First-principles data

According to RPBE on r2SCAN+rVV10 geometries, In single atom on freestanding graphene with a one-hexagon pore whose 6 edge atoms are singly passivated by F (remark: the same calculation in r2SCAN+rVV10 missed its lab check; a lower state that displaces an atom of the sheet isn't counted) has a binding energy at the global-minimum site with respect to the free atom, positive if bound of 0.46 eV and an energy of the lowest-energy site referenced to the adatom on the pristine sheet of -0.09 eV.
According to r2SCAN+rVV10, one Ne atom in vitreous Al₂O₃ (site of lowest insertion energy in one supercell, nearest atom of the unperturbed glass 2.58 Å from its center, tightest contact Ne–O 2.65 Å, thermal motion neglected) (remark: a learned potential made the glass) has a highest harmonic normal-mode frequency of the gas species with the glass network fixed of 170 cm-1, a 2nd highest harmonic vibrational wavenumber of the guest in the rigid glass of 140 cm-1 and a guest harm. vib. freq. (3rd highest, glass fixed) of 120 cm-1.
At the DD-r2SCAN level, Bᵢ in monoclinic hafnia (M_tot = 1 μ_B at q = +2, M_tot = 0 μ_B at q = +1, metastable state at q = +2) (remark: one charge is never the lowest (negative U); such barriers missed their lab check, and real ones can be far lower) shows a classical electron trapping barrier from configuration-coordinate potential energy curves, defect charge +2 before capture of 0.55 eV and a Marcus barrier height for electron trapping at the defect with charge +2 of 0.41 eV.
According to optB88-vdW//rev-vdW-DF2, the reaction Al(CH3CH(CH2)CH3)3* → Al(CH3CH(CH2)CH3)2* + CH3CH(CH2)CH3* on Al-terminated θ-CuAl2(001) precovered with 15.9 Al per nm² (simulation cell of 1.83 nm² in the surface plane) (remark: the same calculation in rev-vdW-DF2 missed its lab check on clean surfaces' barriers; the surface itself rearranges; no saddle was found on the path) has a highest energy on the proposed pathway, relative to the vapour-phase reactant of -1.57 eV.
At the r2SCAN on HSE06 geometries level, Hᵢ-V_{N} in orthorhombic disilicon dinitride oxide (Si₂N₂O) (Cmc2₁) (charge -1, spin 1/2, about C1 symmetry, nucleus: N with 3 Si at 1.71 to 1.81 Å, 1.81 Å from the atom with the most spin) (remark: this charge is never the stable one; in a test radical the isotropic part was over 25% off the all-electron value) shows an a_iso(¹⁴N) of 39.8 MHz and a ¹⁴N anisotropic hyperfine constant b (A∥ = a + 2b) of 2.26 MHz.
At the rev-vdW-DF2 level, Sb3 supported on H-capped Si(111), with a single H atom per top-layer Si atom (no reaction with the surface) (remark: the same calculation in r2SCAN+rVV10 missed its lab check; rests on an intact structure that is metastable against reacting with the surface) shows an energy of the heaped or upright form less the flat-lying form of 0.04 eV.
At the PBEsol on rescaled r2SCAN geometries level, Fᵢ in cubic IrAl (Pm-3m) (F absorbed from F₂ gas into its preferred site, coordinated to 2 Al and 2 Ir) (remark: not checked against measurements; the real crystal is probably full of vacancies, unlike this ideal one) shows a solution energy without ZPE correction of 1.98 eV and a solution energy with zero-point vibrational energy (ZPVE) evaluated at the r2SCAN level of 2.02 eV.
At the PBE0-D3(BJ)/SMD//B3LYP-D4 with no outer waters level, the aqueous conversion of [Mn(C2H4O7P2)(H2O)4]²⁻ (octahedral, sextet, ligand bound by 2 phosphoryl O, protonated at alcohol O) to [Mn(C2H5O7P2)(OH)(H2O)2]²⁻ (trigonal bipyramidal, sextet, ligand bound by 2 phosphoryl O, protonated at alcohol O and phosphoryl O) (balanced by liquid water; ligand, in any protonation state: 1-hydroxyethane-1,1-diphosphonate) (remark: not checked against measurements) shows a standard Gibbs energy difference (products − reactants) at 25 °C of 6.0 kJ/mol.
According to r²SCAN, F interstitial in an amorphous In-Zn mixed oxide (In:Zn = 1:1 by moles of metal) (fluoride site in the -1 state, F–cation distances 2.06 Å (Zn), 2.40 Å (In), 2.46 Å (In), EF at the CB edge, vs. ½F₂) (remark: a learned potential made the glass; not checked against measurements; one site in one model) has a defect formation energy, q = -1 of -2.82 eV.
According to PBEsol, cubic magnesium oxide (MgO) (Fm-3m) (under (111)[1-10] shear, all other stress components relaxed) has a Cauchy shear stress at 1.4% shear strain of 1.60 GPa, a Cauchy shear stress at 3.5% shear strain of 3.96 GPa, a Cauchy shear stress at 7% shear strain of 7.69 GPa, a Cauchy shear stress at 10.5% shear strain of 11.0 GPa and a Cauchy shear stress at 14% shear strain of 13.7 GPa.
At the a mean-field microkinetic model on optB88-vdW//rev-vdW-DF2 (worse than guessing on published processes) level, thermal ALD of Rh on Rh(111) from Rh(Me-amd)(CO)2, then HCOOH (doses: 10 Pa for 2 s then 100 Pa for 10 s, with 5 s purges, Me-amd: N,N'-dimethylacetamidinate) (remark: this model missed its lab check; the model has no sink for the precursor's carbon, so any that stays limits growth; no growth of Rh, with solid C favoured; that may be false, as this functional puts deposition too far uphill; not yet steady) shows a net number of Rh atoms deposited per unit area per cycle at 200 °C of 0.0094 atoms/nm².
According to HSE06, Nb,N-codoped polar orthorhombic Hf₀.₅Zr₀.₅O₂ (Pca2₁) with Nb on 12.5% of cation sites and N on 6.25% of anion sites (stress-free, one Hf₁₄Zr₁₄Nb₄O₆₀N₄ SQS, monodomain, 1 = long axis, 3 = polarization direction with fluorite as the nonpolar reference) (remark: not checked against measurements) has a 33 component of the piezoelectric strain tensor d of -1.0 pm/V, a 31 component of the piezoelectric strain tensor d of -6.1 pm/V, a 32 component of the piezoelectric strain tensor d of -2.3 pm/V, a 15 component of the piezoelectric strain tensor d of -5.5 pm/V, a 24 component of the piezoelectric strain tensor d of 7.6 pm/V and an effective piezoelectric coefficient d33,f of a clamped film along c of -3.18 pm/V.
According to r2SCAN ΔSCF on r2SCAN+rVV10 geometries, a C atom (bonded to 2 H and 2 C; one of 2 alike) of intact adsorbed BuOH on O-covered Mo(110) (0.50 ML, threefold sites, 2×1) (coverage 0.89 × 10¹⁴ cm⁻²) (remark: not checked against measurements; the hole is probably overscreened in this small cell) has a core-level C 1s binding-energy shift (relative to C bonded to 2 H and 2 C in gaseous BuOH, 1.52 and 1.52 Å from its heavy neighbours, after adding the adsorbate-free surface's work function) of -0.19 eV and a final-state (screening) part of the C 1s shift (relative to C bonded to 2 H and 2 C in gaseous BuOH, 1.52 and 1.52 Å from its heavy neighbours, after adding the adsorbate-free surface's work function) of -1.45 eV.
At the rev-vdW-DF2//r2SCAN+rVV10 level, the reaction Hf(NMe2)4 → Hf(NMe2)3* + NMe2* (dissociative adsorption) on bare Ge(100), with buckled dimers (p(2×2)) (1.28 nm² slab cell) (remark: r2SCAN+rVV10 missed its lab check on barriers) shows an activation energy from the adsorbed state of 0.46 eV, a ΔE‡ measured from the infinitely separated reactants of -1.79 eV and a reverse barrier of 0.14 eV.
At the ωB97M-V//PBE0-D3(BJ) level, the gas-phase reaction CrO2Cl2 → CrOCl2 + O (remark: not checked against measurements; unsure, as CCSD(T) disagrees) shows a BDE at 298 K of 326.9 kJ/mol, a reaction Gibbs energy, ΔrG, at T = 298 K and p = 1 bar of 278 kJ/mol, a reaction Gibbs energy, ΔrG, at T = 500 K and p = 1 bar of 245 kJ/mol and a reaction Gibbs energy, ΔrG, at T = 700 K and p = 1 bar of 213 kJ/mol.
At the B3LYP-D4/C-PCM level, the second transition state in the aqueous cleavage of the Si-N bond of Si(NH2)(OH)2-N(SiH3)2 (a cluster model of silicon nitride) by water (3 further explicit waters, in pure water, associative path; at this point: H transfer) shows a Si(central)–N(leaving) bond length of 1.961 Å and a modulus of the imaginary frequency ωi of 581 cm-1.